First-principles data

Compound & Symmetry & Case & Theory & Result \\
\hline
Ti4SnC2P & P-6m2, #187 & (11-20)-oriented surface, 6.3 Å slab & GGA-PBEsol & D(E) averaged from about 0.2 eV below to about 0.2 eV above E_F 0.703 states/eV per atom \\
clinohedrite (CaH2ZnSiO5) & - & - & HSE & computed max. energy gap near E_F 5.549 eV; computed energy separation between the highest filled and lowest empty states 5.549 eV \\